Simulation summary

Formula; Symmetry; Case; Theory; Remark; Surface formation energy [J/m²]
Pb2NbTi3C2; P3m1, No. 156; (0001)-oriented surface; r2SCAN+rVV10; -; 1.6
Nb5S8; P312, No. 149; (0001)-oriented surface; DFT-r2SCAN; -; 0.1
Sn16Be15MgP32; P-4, No. 81; (111)-oriented surface; DFT-r2SCAN; may be polar; 1.0
NiCu2O3; Pmmn, No. 59; (021)-oriented surface; DFT-r2SCAN; -; 0.9
BaBr4; P-1; (011) surface; r2SCAN+rVV10; -; 0.2
Gd3InSi; Cmmm; (221) surface; DFT-r2SCAN; -; 1.1
Al5Cu6; Cmm2, No. 35; (112)-oriented surface; DFT-r2SCAN; -; 1.4
SbS; P2_1/c, No. 14; (12-1)-oriented surface; r2SCAN+rVV10; -; 0.2
BiPd2Lu5; I4/mcm, No. 140; (112)-oriented surface; DFT-r2SCAN; -; 1.2
PtLuP; P-6m2, No. 187; (10-10)-oriented surface; DFT-r2SCAN; -; 1.6
Zn3SeS2; P3m1, No. 156; (01-14)-oriented surface; r2SCAN+rVV10; -; 0.6
Al3O3N; R-3m, No. 166; (01-12)-oriented surface; DFT-r2SCAN; may be polar; 2.0
Al2BeSiN4; I-42m, No. 121; (101)-oriented surface; DFT-r2SCAN; -; 3.1
ZnNaGe; P-6m2, No. 187; (10-13)-oriented surface; DFT-r2SCAN; perhaps lowered by a distortion; 0.6
SrWN3; C2/m; (010) surface; DFT-r2SCAN; -; 1.0
FeB-type ZrGe; -; (210)-oriented surface; DFT-r2SCAN; -; 1.2